HSE06 hybrid DFT run on CsRbCaCl4 (I4mm) finished: theoretical energy gap = 6.31 eV
PET-MAD-S 1.6 (machine-learned potential) run on Ga2AlP2Sb (P3m1) finished: heat of formation = -0.43 eV atom⁻¹
HISS run on VSn2S5Se (P3m1) finished: theoretical energy gap = 0.00 eV
r2SCAN meta-GGA run on InAlMo2O8 (P-3m1), biaxially strained by +1% in the (0001) plane finished: average volume per atom = 16.3 Å³/atom